First-principles data

Within r2SCAN+rVV10, an isolated slab of 6 cation layers cleaved from bulk rutile TiO2 (P42/mnm) along the (110) plane (2×1 cell, bare, doped with 2 Sm for Ti and 1 O vacancy per 38 Å² cell, dopants in the outermost cation layer) (remark: not checked against measurements; includes a lasting rearrangement of the host) is found to have a solution energy (taking up bixbyite Sm2O3 and giving off rutile TiO2) of 0.319 eV per Sm and a change on doping in the vacuum-level step (face near the dopants minus far face) of -0.39 eV.